Compound, Space group, System, Method, Remark, Result
"HfO₂(1̄11) (monoclinic, hydroxylated, terminal OH 2.3/nm², bridging OH 2.3/nm²)", -, "band of the antisymmetric Si-Cl stretch of Cl bonded to Hf and Si (one mode per cell) at the reacting site after the step O-H* + Si(nPr)Cl3 → O-Si(nPr)Cl2* + HCl, cell covering 1.3 square nanometres", DFT (PBEsol), such values missed their lab check in r2SCAN+rVV10; the product may have lower forms, ν̃_harm 296 cm⁻¹
HfO₄Zr, Pc, "N_O-Mg_Hf complex, polar orthorhombic phase, Hf and Zr in alternate (001) planes, charge +2, at a 3-fold site of O, C1 symmetry, local vibrational mode: the highest of 2", HSE06 at r2SCAN's lattice, "its lab check passed, but had no case like this", ν_harm 1214 cm⁻¹
α-Ge, -, "Si_Ge-P_Ge complex, at the measured lattice, charge +1, C3v symmetry, local vibrational mode: the 2nd highest of 3, 2-fold degenerate", hybrid DFT (HSE06), -, "harmonic vibrational frequency (64-site supercell, single k-point) 395 cm⁻¹"
"hydroxylated α-cristobalite SiO₂(101) (single silanols, 4.9 OH/nm²)", -, "band of the bend of OH bonded to La (one mode per cell) at the reacting site before the step La-O-H* + Hf(NMe2)4 → La-O-Hf(NMe2)3* + HNMe2 (earlier: LaCp3 binds at O-H and loses Cp as CpH, then H2O replaces the grafted group's Cp with OH, releasing CpH (twice)), cell covering 1.6 square nanometres", r2SCAN+rVV10, "such values missed their lab check in r2SCAN+rVV10; other bonds also changed, which the equation doesn't show; less sure, as it couples to atoms that were held", ν̃_harm 422 cm⁻¹; vibrational wavenumber in the harmonic approximation with hydrogen exchanged for deuterium 309 cm⁻¹
(2×1)-reconstructed Si(100) surface with each dimer atom capped by a single H, -, "band of the Hf-O stretch of O bonded to C and Hf (one mode per cell) at the reacting site after the step Si-H* + Hf(MeCp)2Me(OMe) → Si-Hf(MeCp)2(OMe)* + CH4, cell covering 1.2 square nanometres", r2SCAN+rVV10, the product may have lower forms, ν̃_harm 484 cm⁻¹; vibrational wavenumber in the harmonic approximation with hydrogen exchanged for deuterium 459 cm⁻¹
clean (0001) surface of ruthenium, -, "gain peak (mostly the N-C stretch of CH3 bonded to N) in the infrared difference spectrum (after less before, reacting groups only, field normal to the surface, 20 cm-1 line width) of the step NMe2* → MeN=CH2* + H* (earlier: NMe2 is adsorbed alone), cell covering 1.0 square nanometres", r2SCAN+rVV10, such values missed their lab check in r2SCAN+rVV10; the product may have lower forms, ν̃_harm 1109 cm⁻¹
cubic O₃Y₂, Ia3̄, "V_O-Si_Y complex, charge -1, C1 symmetry, local vibrational mode: the highest of 2, an asymmetric O-Si-O stretch", HSE06 at r2SCAN's lattice, "its lab check passed, but had no case like this", ν_harm 718 cm⁻¹
pristine InAs(110), -, "band of the symmetric C-H stretch of CH3 bonded to Si (3 modes per cell) at the reacting site after the step SiMe3(NMe2) → SiMe3* + NMe2*, cell covering 1.6 square nanometres", r2SCAN+rVV10, the product may have lower forms, intensity-weighted harmonic frequency ΣI_iω_i/ΣI_i 2987 cm⁻¹; 0→1 transition wavenumber (Morse oscillator estimate) 2857 cm⁻¹; vibrational wavenumber in the harmonic approximation with hydrogen exchanged for deuterium 2144 cm⁻¹
CaF2, Fm-3m, "O on F's site next to O on F's site, charge 0, D2h symmetry, local vibrational mode: the highest of 3, mainly a stretch of O-O", PBEsol at r2SCAN's lattice, -, ν_harm 818 cm⁻¹
β-Ga₂O₃, -, "Si_Ga-In_Ga complex, charge +1, at a 6-fold site of Ga and a 4-fold site of Ga, C1 symmetry, local vibrational mode: the 3rd highest of 4, mainly a stretch of O-Si", PBEsol at r2SCAN's lattice, "its lab check passed, but had no case like this", ν_harm 837 cm⁻¹
zinc-blende GaP, F-43m, "N on P's site next to interstitial H, charge +1, C3v symmetry, local vibrational mode: the 2nd highest of 4, a bend or wag of H across its bond to N, 2-fold degenerate", HSE06 at r2SCAN's lattice, -, "harmonic vibrational frequency (64-site supercell, single k-point) 878 cm⁻¹"
4H-CSi, -, "B_Si-B_C complex, 4H polytype, charge 0, Cs symmetry, local vibrational mode: the 2nd highest of 2, mostly of atoms other than the defect's B and B, in a phonon gap", RPBE at r2SCAN's lattice, "its lab check passed, but had no case like this", ν_harm 660 cm⁻¹
"Ir(111), with a quarter layer of O in fcc hollows (2×2)", -, "band of the O-H stretch of weakly hydrogen-bonded OH bonded to two Ir (one mode per cell) at the reacting site after the step RuCp2 → C10H9Ru* + H* (RuCp2 dissociates at a C-H bond of a ring), cell covering 1.0 square nanometres", DFT (PBEsol), such values missed their lab check in r2SCAN+rVV10; the product may have lower forms, ν̃_harm 2943 cm⁻¹
bare Mo(110), -, "band of the C-H stretch of CH3 bonded to C (the lower in wavenumber of 2 such; one mode per cell) at the reacting site before the step Et* + H* → C2H6 (earlier: C2H6 dissociates at a bond to H), 1.1 nm² cell", DFT (PBEsol), such values missed their lab check in r2SCAN+rVV10, ν̃_harm 2148 cm⁻¹
"diamond(111), with one H on each top C atom", -, "band of the antisymmetric deformation of CH3 bonded to N (mixed with the umbrella of CH3 bonded to N; 12 modes per cell) at the reacting site after the step C-H* + Hf(NMe2)4 → C-Hf(NMe2)3* + HNMe2, 0.9 nm² cell", r2SCAN+rVV10, the product may have lower forms, intensity-weighted harmonic frequency ΣI_iω_i/ΣI_i 1473 cm⁻¹; vibrational wavenumber in the harmonic approximation with hydrogen exchanged for deuterium 1061 cm⁻¹
"ZrO₂(1̄11) (monoclinic, hydroxylated, 4.5 bridging OH/nm²)", -, "band of the bend of OH bonded to Hf and two Zr (the higher in wavenumber of 2 such; one mode per cell) at the reacting site before the step O-H* + O-HfCl3* → (O)2HfCl2* + HCl (earlier: HfCl4 binds at O-H and loses Cl as HCl), cell covering 1.3 square nanometres", DFT (PBEsol), such values missed their lab check in r2SCAN+rVV10, ν̃_harm 838 cm⁻¹
alpha-GaN, -, "Fᵢ-Mg_Ga complex, charge 0, Cs symmetry, local vibrational mode: the 3rd highest of 6, mostly of atoms other than the defect's F and Mg", PBEsol at r2SCAN's lattice, may lie within the host's longitudinal optical band, ν_harm 727 cm⁻¹
zinc-blende AsGa, -, "Hᵢ-N_As complex, charge 0, C3v symmetry, local vibrational mode: the 3rd highest of 4, 2-fold degenerate", HSE06 at r2SCAN's lattice, -, "harmonic vibrational frequency (64-site supercell, single k-point) 457 cm⁻¹"
HfSiO4, I41/amd, "P on Si's site next to a vacancy of Hf, charge -3, C2v symmetry, local vibrational mode: the 2nd highest of 2", DFT (r2SCAN), "its lab check passed, but had no case like this; may lie within the host's longitudinal optical band", ν_harm 1154 cm⁻¹
zinc-blende CdTe, F4̄3m, "Hᵢ-Cl_Te complex, charge 0, Cs symmetry, local vibrational mode: the highest of 4, an asymmetric Cd-H-Cd stretch", HSE06 at r2SCAN's lattice, "rough, as the stretch pulls hard on its neighbours", "harmonic vibrational frequency (64-site supercell, single k-point) 1403 cm⁻¹"
amorphous InGaZnO₄ with 6.9 OH/nm², -, "band of the bend of OH bonded to Ga (the higher in wavenumber of 2 such; one mode per cell) at the reacting site before the step O-H* + SiMe3(NMe2) → O-SiMe3* + HNMe2, cell covering 1.2 square nanometres", r2SCAN+rVV10, "such values missed their lab check in r2SCAN+rVV10; one small patch, and a learned potential made the glass", ν̃_harm 987 cm⁻¹; vibrational wavenumber in the harmonic approximation with hydrogen exchanged for deuterium 732 cm⁻¹
zinc-blende AlAs, F4̄3m, "V_As-C_As complex, charge +2, Cs symmetry, local vibrational mode: the 7th highest of 8, in a phonon gap", DFT (r2SCAN), "its lab check passed, but had no case like this; the structure may be metastable in r2SCAN", ν_harm 264 cm⁻¹; ω_harm (¹²C → ¹³C at the defect's C) 263 cm⁻¹
wurtzite AlN, P63mc, "Y on Al's site next to interstitial N, charge 0, Cs symmetry, local vibrational mode: the only one, mainly a stretch of N-N", DFT (r2SCAN), -, ν_harm 1348 cm⁻¹; ν̃_harm (¹⁴N → ¹⁵N at the defect's N) 1326 cm⁻¹; harmonic LVM frequency (¹⁵N instead of ¹⁴N on one atom 1.35 Å away from the defect nitrogen) 1326 cm⁻¹
"fluorinated wurtzite ZnO(10-10), with 11.9 F per nm²", -, "band of the symmetric Zn-F stretch of F bonded to two Zn (4 modes per cell), 1.3 nm² cell", r2SCAN+rVV10, such values missed their lab check in r2SCAN+rVV10, intensity-weighted harmonic frequency ΣI_iω_i/ΣI_i 439 cm⁻¹